First-principles data

When Ca6 N1 Rh2 [No. 14] is calculated with DFT-r2SCAN, the electrons per atom (filled shells, Rh 4d) is 9.1, the band centre from the Fermi level (filled shells, Rh 4d) is -1.59 eV, the electrons per atom (filled shells, N 2p) is 4.9 and the band centre from the Fermi level (filled shells, N 2p) is -2.32 eV. When CsLiSnTe2 [C2/m] is calculated with r2SCAN+rVV10, the electrons per atom (filled shells, Cs 5p) is 6.0, the band centre from the valence band top (filled shells, Cs 5p) is -8.85 eV, the electrons per atom (filled shells, Sn 5s) is 1.8, the band centre from the valence band top (filled shells, Sn 5s) is -5.99 eV, the electrons per atom (filled shells, Sn 5p) is 2.1 and the electrons per atom (filled shells, Te 5s) is 1.8. When Co4 Ga1 Si3 Sr2 [No. 99] is calculated with DFT-r2SCAN, the electrons per atom (filled shells, Si 3p) is 3.2 and the band centre from the Fermi level (filled shells, Si 3p) is -3.14 eV. We ran DFT-r2SCAN on Al1 Au5 Sn4 [No. 2] and found that its electrons per atom (filled shells, Au 5d) is 9.6, its band centre from the Fermi level (filled shells, Au 5d) is -5.05 eV, its electrons per atom (filled shells, Al 3p) is 2.1, its band centre from the Fermi level (filled shells, Al 3p) is -4.17 eV, its electrons per atom (filled shells, Sn 5s) is 1.7 and its band centre from the Fermi level (filled shells, Sn 5s) is -6.97 eV. We ran r2SCAN+rVV10 on NaSn(C2O4)F·H2O [No. 2] and found that its electrons per atom (filled shells, C 2p) is 1.9, its band centre from the valence band top (filled shells, C 2p) is -7.04 eV, its electrons per atom (filled shells, O 2p) is 4.8, its band centre from the valence band top (filled shells, O 2p) is -4.01 eV, its electrons per atom (filled shells, F 2p) is 5.6 and its band centre from the valence band top (filled shells, F 2p) is -4.15 eV. We ran r2SCAN+rVV10 on Rb3Y2PuTe6 [C2/m] and found that its electrons per atom (filled shells, Rb 4p) is 6.0, its band centre from the valence band top (filled shells, Rb 4p) is -11.34 eV, its electrons per atom (filled shells, Y 4d) is 1.8, its electrons per atom (filled shells, Pu 6d) is 2.1, its electrons per atom (filled shells, Pu 5f) is 5.3 and its band centre from the valence band top (filled shells, Pu 5f) is -0.63 eV. We ran DFT-r2SCAN on P1 Rh4 Sn3 [No. 6] and found that its electrons per atom (filled shells, P 3p) is 3.3 and its band centre from the Fermi level (filled shells, P 3p) is -4.47 eV. We ran DFT-r2SCAN on Ir4 Si14 Y5 [No. 14] and found that its electrons per atom (filled shells, Y 4d) is 2.2, its band centre from the Fermi level (filled shells, Y 4d) is -3.07 eV, its electrons per atom (filled shells, Ir 5d) is 8.1, its band centre from the Fermi level (filled shells, Ir 5d) is -4.12 eV, its electrons per atom (filled shells, Si 3p) is 2.8 and its band centre from the Fermi level (filled shells, Si 3p) is -4.06 eV.